DFT results

At the DFT (r2SCAN) level, Mg diffusion along the Cu(111)/Al-terminated α-Al₂O₃(0001) coincidence interface (coincidence-site match of 13:4 surface cells, θ = 13.9°, Al₂O₃ strain -4.2%, -4.2%) (remark: this method missed its lab check; an idealized interface; metastable, as the host can rebuild around the defect; the cell's two interfaces act on each other across the thin layer) shows an energy of the pair of substitutional Mg and a vacancy on Cu sites above the most stable state of Mg there of 0.12 eV and an energy of the Mg interstitial or interstitialcy above the most stable state of Mg there of 0.69 eV.